Simulation summary

Formula  System  Theory  Remark  Result
isolated neutral Rh–Hg atom pair  lowest electronic state found, classical scattering by the repulsive part of the potential, by centre-of-mass energy  scalar-relativistic CCSD(T)  not checked against measurements  momentum-transfer cross section (at 100 eV) 5.57 Å²
isolated neutral As–Sr atom pair  lowest electronic state found, classical scattering by the repulsive part of the potential, by centre-of-mass energy  scalar-relativistic LDA  not checked against measurements  momentum-transfer cross section (at 100 eV) 4.52 Å²; momentum-transfer cross section (at 300 eV) 2.74 Å²; momentum-transfer cross section (at 1000 eV) 1.45 Å²; momentum-transfer cross section (at 3000 eV) 0.768 Å²